First-principles data

HSE06@PBE predicts that InAl5N6 (P3m1) (-2.4% biaxial strain in the (0001) plane) has a calculated band gap of 2.53 eV.
PBE predicts that Sr5Rh10Co4Si10 (Fmmm, no. 69) has a maximum spin magnetic moment on a single atom of 0.000 Bohr magnetons.
PBE predicts that Nb4CN3 (Pmm2, no. 25) (at 6 gigapascals) has a calculated band gap of 0.00 eV.
HSE06@PBE predicts that Mg2ZnO3 (P3m1, no. 156) ((0001) in-plane biaxial strain of -1.6%) has a calculated band gap of 3.84 eV.
PBE gives MgHfSi2O7 (C2, no. 5) ((010) in-plane biaxial strain of +2.4%) a volume of 12.1 Å^3/atom.
MACE-MPA-0 (machine-learned potential) gives LiNO3 (lithium nitrate) (R-3c, no. 167) a G_Hill of 25.86 GPa, an isotropic Young's modulus in the Voigt–Reuss–Hill (VRH) scheme of 64.63 GPa, a c11 of 88.97 GPa, a c12 of 30.26 GPa, a c13 of 17.13 GPa and a c33 of 82.40 GPa.
MACE-MPA-0 (machine-learned potential) gives Ca2TiMnO6 (P4/mmm, no. 123) (remark: not the ground state) a c44 of 88.64 GPa.
PBE+U predicts that K4V5O12 (P-3m1, no. 164) has a magnetic moment per atom of 0.24 μ_B/atom.
r2SCAN gives hcp cobalt metal a magnetic moment per atom of 1.77 μ_B/atom. In the lab, Co (P63/mmc) shows a saturation moment per atom of 1.71 μB (hexagonal, low temperature).
PBEsol gives Na2CdSe2 (Ibam, no. 72) (same cell size and shape as Na2ZnSe2) an average electron effective mass of 0.17 mₑ.
optB88-vdW gives Fe3Co3Ni2 (Pmmm, no. 47) a magnetic moment per atom of 1.73 μ_B/atom.
revPBE predicts that ZrWVC3 (P3m1, no. 156) (remark: doubtful: it includes the strain energy of another functional's geometry) has an E_form of -0.39 eV per atom.
WC gives Ni2Au3Al3 (P4mm) (remark: doubtful: it includes the strain energy of another functional's geometry) an E_form of -0.32 eV per atom.
LDA (VWN) predicts that YZn5 (P6/mmm, no. 191) has a DOS near EF (about ±0.2 eV) of 0.320 states/eV per atom.
GLLB-SC gives YAlO3 (yttrium monoaluminate) (Imma, no. 74) ((001) in-plane biaxial strain of -2%) a calculated minimum direct band gap of 7.602 eV.
PBE gives CuIn4 (Ccce) an E_form of 0.02 eV per atom.